Calculated properties

Cu2InSnSb2 (R3m, No. 160) by OFR2 (remark: doubtful: it relaxed to a cell whose proportions differ from the given one's by over 8%) → formation energy 0.1 eV/atom
LiYPdGe (F-43m, No. 216) by BEEF-vdW → formation energy -0.7 eV/atom
WMnIrRh (I-4m2, No. 119) by PBEsol (remark: not the ground state) → formation energy -0.2 eV/atom
HgCd3O4 (Pmmm, No. 47) by PBEsol → formation energy -0.9 eV/atom
Y4C2SSe (P-6m2, No. 187) by PET-OMAD-S (machine-learned potential) → formation energy -1.3 eV/atom
Ti2ZnGa3 (R-3m) by WC (remark: doubtful: it includes the strain energy of another functional's geometry) → formation energy -0.4 eV/atom
Ti6Al2N (P-3m1, No. 164) by PET-OMat-S (machine-learned potential) → formation energy -0.7 eV/atom
Sn2Cd3STe4 (R3m, No. 160) by PET-OMAD-S (machine-learned potential) → formation energy -0.3 eV/atom
Pd2AuSbSn (P3m1, No. 156) by r²SCAN-L → formation energy -0.3 eV/atom
AsSeBr (P2_1/m, No. 11) by rVV10 → formation energy -0.4 eV/atom
HfTa2W3 (P-3m1, No. 164) by HSE06 (remark: doubtful: it includes the strain energy of another functional's geometry) → formation energy 0.1 eV/atom
MgZn4SeTe4 (Imm2, No. 44) by r²SCAN+D3(BJ) (remark: doubtful: it includes the strain energy of another functional's geometry) → formation energy -0.7 eV/atom
β-Ag2Se by r²SCAN+D4 (remark: doubtful: it includes the strain energy of another functional's geometry) → formation energy -0.1 eV/atom [measured: formation enthalpy = -9 kcal/mol (298 K)]
Mg4SnTe5 (Immm, No. 71) by r2SCAN → formation energy -0.8 eV/atom
Ti3Au2 (I4/mmm, No. 139) by PBEsol → formation energy -0.3 eV/atom
Cu2SiSe3 (Cc) by LDA → formation energy -0.3 eV/atom